Calculations on a nearest-neighbor Li_i–Cu_Zn pair in wurtzite ZnO [P63mc, #186] (charge 0, Cs symmetry) with HSE06 at r2SCAN's lattice yield an average distance between the defect Li atom and 2 neighboring O atoms of 1.850 angstrom.